Computed values

When Rb<sub>3</sub>Nb<sub>2</sub>AsSe<sub>11</sub> in Cc, monoclinic is calculated with HSE06 hybrid DFT, the calculated minimum vertical gap between the valence and conduction bands is 2.02 eV. We ran r2SCAN meta-GGA on Cd<sub>2</sub>Mn<sub>3</sub>O<sub>8</sub> in R-3m, rhombohedral and found that its crystal density is 5.83 g/cc, its energy above the lowest-energy combination of other phases is 22 meV atom⁻¹ and its crystal binding energy relative to isolated atoms is 4.49 eV per atom. We ran r2SCAN+rVV10 on bismuth monosulfide (BiS) in C2/m, monoclinic and found that its E<sub>f</sub> is -0.25 eV per atom. We ran r2SCAN+rVV10 on V6SeS11 in Pmn21 and found that its net magnetization is 0.00 Bohr magnetons per atom. We ran HSE06 hybrid DFT on Sr2GaTaO6 in I4/m and found that its net magnetization is 0.00 Bohr magnetons per atom. We ran r2SCAN+rVV10 on Mn<sub>2</sub>NiBe in Pmma, orthorhombic and found that its crystal density is 6.38 g/cc, its crystal binding energy relative to isolated atoms is 4.04 eV per atom and its electronic density of states at the Fermi level N(E<sub>F</sub>) is 0.588 per eV per atom. When MnVSe<sub>2</sub> in P4/mmm, tetragonal is calculated with HSE06 hybrid DFT, the calculated minimum vertical gap between the valence and conduction bands is 2.74 eV. We ran HSE06 hybrid DFT on Sb<sub>3</sub>O<sub>4</sub>F in P2/c, monoclinic and found that its calculated energy band gap is 3.58 eV.